Calculated properties

PBE+D3(BJ) predicts that Cs2LiAlI6 in P4/mmm, tetragonal (remark: doubtful: it includes the strain energy of another functional's geometry) has an energy of formation of -1.38 eV/atom.
SevenNet-0 (machine-learned potential) predicts that CuAsC2O6 in R-3, rhombohedral has an energy of formation of -1.02 eV/atom.
DFT (LDA) gives ScAl4GaN6 in P3m1, trigonal an energy of formation of -1.57 eV/atom.
AM05 gives HfSiC2 in P3m1, trigonal (remark: doubtful: it includes the strain energy of another functional's geometry) an energy of formation of -0.08 eV/atom.